| Compound | Symmetry | Theory | L* value | CIE 1976 a* coordinate | CIELAB b* | Chroma (C*_ab) |
|---|---|---|---|---|---|---|
| Ca₇Ni₄Si₁₃ | P4/m, No. 83 | r2SCAN meta-GGA | 78 | -1 | 2 | 2 |
| VNi₆Al | P4/mmm, No. 123 | r2SCAN meta-GGA | 87 | -2 | 3 | 3 |
| BaPtSi | P2₁/c, No. 14 | r2SCAN meta-GGA | 70 | 2 | 8 | 9 |
| Zr₂Ti₃S₂ | C2/m, No. 12 | r2SCAN meta-GGA | 78 | 1 | 0.00 | 1 |
| Ni₂AuZn₃ | P4/mmm, No. 123 | r2SCAN meta-GGA | 78 | 6 | 13 | 14 |
| Sc₈Ru₂Al | Imm2, No. 44 | r2SCAN meta-GGA | 77 | 0.00 | 1 | 1 |
| Ti₆Rh₂N | P2₁/c, No. 14 | r2SCAN meta-GGA | 74 | 3 | 2 | 4 |
| Nb₃Rh₄Cu | Pmma, No. 51 | r2SCAN meta-GGA | 82 | 1 | 2 | 2 |